Computed values

With harmonic transition-state theory on optB88-vdW//rev-vdW-DF2, we obtain for the elementary step MoO(CH3)* + * → MoO* + CH3* on Mo(110) (remark: the same calculation in rev-vdW-DF2 missed its lab check on barriers) a log10 of the forward rate constant in s⁻¹ at 200 °C of 8.5, a log10 of the forward rate constant in s⁻¹ at 300 °C of 9.3, a log10 of the forward rate constant in s⁻¹ at 400 °C of 9.8 and a log10 of the reverse reaction rate per site in s⁻¹ at unit coverages and 300 °C of 10.0.
With scalar-relativistic PBE0, we obtain for an isolated system of one neutral nickel atom and one neutral thallium atom (lowest state found, referenced to the free atoms) (remark: not checked against measurements; lacks spin-orbit coupling, which matters here) an interaction energy at a separation of 1 Å of 185.6 eV, an interaction energy at a separation of 1.1 Å of 118.9 eV, an interaction energy at a separation of 1.2 Å of 76.42 eV, an interaction energy at a separation of 1.3 Å of 48.78 eV, an interaction energy at a separation of 1.4 Å of 31.11 eV and an interaction energy at a separation of 1.5 Å of 19.40 eV.